First-principles data

Compound  Symmetry  System  Theory  Remark  Defect formation energy [eV]
NaAu2  I41/amd  neutral Au-on-Na antisite, under -0.5% of biaxial strain in the (001) plane, 24-atom cell, Na-rich  PBE+D4  doubtful: it includes the strain energy of another functional's geometry  1.5
molybdenum (Mo)  -  neutral H in an interstitial position (H_i), 32-atom simulation cell, with respect to the elemental phases  MACE-MPA-0 (machine-learned potential)  -  0.5
Ag3PO4  P-43n  neutral P vacancy, 32-atom cell, from the pure elements  revPBE+D3(BJ)  doubtful: it includes the strain energy of another functional's geometry  12.1
W3Mo  P2/m  neutral W monovacancy (VW) (site 2 of 2), 32-atom cell, Mo-rich growth conditions  PET-OMat-S (machine-learned potential)  -  3.2
hafnium titanate (HfTiO4)  Cm  neutral Hf monovacancy (VHf) (site 2 of 2), 36-atom simulation cell, with respect to the elemental phases  DFT (PBE)  doubtful  16.7
WSeTe  -  neutral Se-on-Te antisite in a sheet, under +1.2% of biaxial strain in its plane, 36-atom cell, from the pure elements  r2SCAN+rVV10  doubtful: it includes the strain energy of another functional's geometry  -0.9
GeSi9  R3m  neutral Si monovacancy (VSi) (site 8 of 9), 30-atom cell, Ge-rich growth conditions  DFT-LDA  doubtful: it includes the strain energy of another functional's geometry  2.9
SbNiO3  R3  neutral Sb monovacancy (VSb) (site 2 of 2), 40-atom simulation cell, with respect to the elemental phases  r2SCAN meta-GGA  doubtful  1.6
yttrium platinum bismuthide (YPtBi)  F-43m  neutral Bi monovacancy (VBi), 24-atom simulation cell, with respect to the elemental phases  LAK  doubtful: it includes the strain energy of another functional's geometry  2.6
Pt7PdGeSi7  Pm  neutral Pt monovacancy (VPt) (site 5 of 7), 32-atom simulation cell, with respect to the elemental phases  PET-OMAD-S (machine-learned potential)  -  1.9
MgO  Fm-3m  neutral He interstitial, 32-atom cell, O-rich  SevenNet-0 (machine-learned potential)  doubtful: it includes the strain energy of another functional's geometry  0.9
In4Ga3As7  P1  neutral As monovacancy (VAs) (next to 2 Ga and 2 In), 28-atom simulation cell, with respect to the elemental phases  DFT (PBEsol)  -  2.6
MgZn2Te3  P-4m2  neutral Zn monovacancy (VZn) (site 1 of 2), 24-atom simulation cell, with respect to the elemental phases  DFT (PBEsol)  -  2.5
cubic trivanadium silicide  -  neutral vanadium monovacancy (v_V), 32-atom cell, Si-rich growth conditions  r2SCAN meta-GGA  -  1.6
SnSb2Te4  -  neutral Te-on-Sn antisite (TeSn) in a sheet, 28-atom simulation cell, with respect to the elemental phases  PBE+D3  doubtful: it includes the strain energy of another functional's geometry  1.6
Ge7Si  P3m1  neutral Ge vacancy (site 2 of 7), 32-atom cell, Si-rich  DFT (PBEsol)  doubtful  2.1
HfSeTe  -  neutral Se monovacancy (VSe) in a sheet, in-plane strain εxx = εyy = +2%, 36 atoms per cell, elemental reference states  DFT (PBEsol)  -  3.3
Ga5N2As3  Cm  neutral Ga monovacancy (VGa) (next to 4 As), 30-atom simulation cell, with respect to the elemental phases  r2SCAN meta-GGA  -  2.7
InGaAs2  P3m1  neutral As-on-In antisite (site 2 of 2), 32-atom cell, from the pure elements  PET-OMat-S+D3(BJ) (machine-learned potential)  -  1.4
In2Ga2PAs3  R3m  neutral Ga-on-In antisite (next to 3 As and 1 P), 32-atom cell, from the pure elements  DFT (PBE)  -  -0.3
Pt4GeSi3  Pmc21  neutral Si monovacancy (VSi) (site 2 of 3), 32-atom simulation cell, with respect to the elemental phases  LAK  doubtful: it includes the strain energy of another functional's geometry  0.0
Ga2BP3  Cc  neutral B interstitial (B_i), 36-atom simulation cell, with respect to the elemental phases  DFT-LDA  doubtful  3.2
Sn2SiGeC4  P-4m2  neutral Sn-on-Si antisite (SnSi), 32-atom simulation cell, with respect to the elemental phases  rVV10  doubtful: it includes the strain energy of another functional's geometry  2.3
ScGe2SbTe5  P3m1  neutral Te vacancy (next to 3 Sc), 36-atom cell, from the pure elements  PET-OMat-S (machine-learned potential)  doubtful: it includes the strain energy of another functional's geometry  2.3
SrCaCu10  P6/mmm  neutral Ca-on-Cu antisite (site 1 of 3), 36-atom cell, from the pure elements  MACE-MPA-0 (machine-learned potential)  -  1.4
Sn2Ge3Si3  Pm  neutral Si interstitial (Si_i), 32-atom simulation cell, with respect to the elemental phases  DFT (PBE)  -  2.2
GeSSe  -  neutral Ge monovacancy (VGe) in a sheet, 48-atom simulation cell, with respect to the elemental phases  revPBE  doubtful: it includes the strain energy of another functional's geometry  1.5
InGaMgO4  R3m  neutral Ga vacancy, 28-atom cell, from the pure elements  MACE-MPA-0 (machine-learned potential)  -  8.3
Hf4CN2  I-4m2  neutral Hf monovacancy (VHf) (5-fold site), 35-atom simulation cell, with respect to the elemental phases  rev-vdW-DF2  doubtful: it includes the strain energy of another functional's geometry  4.7
lithium aluminum oxide (LiAlO2)  P41212  neutral Al interstitial (Al_i), 32-atom simulation cell, with respect to the elemental phases  RPBE+D3  doubtful: it includes the strain energy of another functional's geometry  4.9
SnSi3  P-4m2  neutral Si monovacancy (VSi) (next to 2 Si and 2 Sn), 32-atom cell, Si-rich growth conditions  MACE-MPA-0 (machine-learned potential)  -  1.4
Hf2SSe2Te  P3m1  neutral S-on-Hf antisite (SHf) (next to 3 Se and 3 Te), 24-atom simulation cell, with respect to the elemental phases  r2SCAN+rVV10  doubtful: it includes the strain energy of another functional's geometry  4.5